Calculated properties

monoclinic Ba3Cu2As4(20-1) (C2/m), terminated by BaAs over As | r2SCAN+rVV10 | E_vac − EF 3.52 eV
C15 ThMg2(100), terminated by 2 Mg over Th | r2SCAN | E_vac − EF 3.54 eV
orthorhombic PrCuGe2(001) (Cmcm), terminated by PrCuGe2 over PrCuGe2 | r2SCAN | E_vac − EF 3.84 eV
Y3Zr3CuTe2 (P-62m), (11-20) surface, ending in Zr over 2 Y and CuTe2 | r2SCAN | E_vac − EF 3.12 eV
tetragonal La2CuAuAl6(001) (P4mm), terminated by La over Al | r2SCAN | E_vac − EF 2.52 eV
orthorhombic ScFe4Si2(100) (Pnnm), terminated by Fe over Fe and Si | r2SCAN | E_vac − EF 4.13 eV
monoclinic WN(001) (Cm), terminated by W over N | r2SCAN | E_vac − EF 4.07 eV; vs experiment: WN (phase not stated): work function = 5 eV (capacitor top electrode material)
TiIrGe (Pnma), (001) surface, ending in Ti over Ge | r2SCAN | E_vac − EF 4.24 eV